Simulation summary

DFT-r2SCAN predicts that a Zn atom (bonded to 4 O; 2.56 Å from the defect) at interstitial H (charge -1; as a hydroxyl; nearest metals Zn at 2.6 Å, Zn at 2.6 Å, In at 2.7 Å, In at 2.7 Å and Zn at 3.0 Å) in amorphous In-Zn oxide (In:Zn = 1:1) (remark: not checked against measurements; a learned potential made the glass; it may ionize in a larger cell; metals trap two of the electrons, and in HSE06 such forms are almost never as stable as charge +1; includes a lasting rearrangement of the glass; without the cell's charged background, about 0.2 eV higher per unit of positive charge; with the core hole its sign may differ) has an initial-state Zn 1s binding-energy shift (relative to its element's mean in the defect-free film) of 0.36 eV and an initial-state Zn 1s binding-energy shift (relative to the same atom without the defect) of 0.26 eV. DFT-r2SCAN gives a Zn atom (bonded to 4 O; 3.60 Å from the defect) at interstitial H (charge -1; as a hydroxyl; nearest metals Zn at 2.2 Å, Zn at 2.3 Å, Zn at 2.3 Å, Zn at 2.4 Å and Zn at 2.5 Å) in amorphous Ga-Zn oxide (Ga:Zn = 1:5) (remark: not checked against measurements; a learned potential made the glass; it may ionize in a larger cell; metals trap two of the electrons, and in HSE06 such forms are almost never as stable as charge +1; without the cell's charged background, about 0.2 eV higher per unit of positive charge; with the core hole its sign may differ) an initial-state Zn 1s binding-energy shift (relative to its element's mean in the defect-free film) of 0.54 eV and an initial-state Zn 1s binding-energy shift (relative to the same atom without the defect) of 0.04 eV. DFT-r2SCAN gives a Zn atom (bonded to 5 O; to 4 O without the defect; 3.16 Å from the defect) at interstitial H (charge -1; as a hydroxyl; nearest metals Zn at 2.5 Å, In at 2.8 Å, Zn at 2.9 Å, Zn at 3.1 Å and In at 3.1 Å) in a-InZnO (In:Zn = 1:2) (remark: not checked against measurements; a learned potential made the glass; it may ionize in a larger cell; metals trap two of the electrons, and in HSE06 such forms are almost never as stable as charge +1; without the cell's charged background, about 0.2 eV higher per unit of positive charge; with the core hole its sign may differ) an initial-state Zn 1s binding-energy shift (relative to its element's mean in the defect-free film) of -0.20 eV and an initial-state Zn 1s binding-energy shift (relative to the same atom without the defect) of 0.09 eV. DFT-r2SCAN gives a Zn atom (with a share of the trapped electrons; neighbours O at 1.95, 1.99 and 2.13 Å; nearest metal In at 2.60 Å; 3.48 Å from the defect) at interstitial H (charge -1; as a hydroxyl; nearest metals Zn at 2.4 Å, In at 2.8 Å, In at 2.9 Å, In at 3.0 Å and In at 3.1 Å) in a-InZnO (In:Zn = 2:1) (remark: not checked against measurements; a learned potential made the glass; metals trap two of the electrons, and in HSE06 such forms are almost never as stable as charge +1; without the cell's charged background, about 0.2 eV higher per unit of positive charge; with the core hole its sign may differ) an initial-state Zn 1s binding-energy shift (relative to its element's mean in the defect-free film) of 0.78 eV and an initial-state Zn 1s binding-energy shift (relative to the same atom without the defect) of 0.26 eV.